{"formula": "ScInAlN3", "sg": "Cm", "case": "-3.6% biaxial strain in the (001) plane", "xc": "DFT (PBEsol)", "longest distance from N to its first shell of neighbours [Å]": 2.943, "strain normal to the (001) plane [%]": 9.035}
{"formula": "antiperovskite GaCr3N", "case": "-1.2% equibiaxial strain in (001)", "xc": "SevenNet-0 (machine-learned potential)", "lowest optical phonon at the zone centre (negative if imaginary) [cm⁻¹]": 51.96}
{"formula": "cesium cadmium bromide", "sg": "Pm-3m", "case": "lattice parameters set to CsPbBr3 values", "xc": "GLLB-SC", "remark": "doubtful", "hole mass (harmonic mean over directions) [m_e]": 1.904}
{"formula": "FeCo3 intermetallic", "sg": "Pmmm", "xc": "DFT (LDA)", "net moment [μB per atom]": 1.68}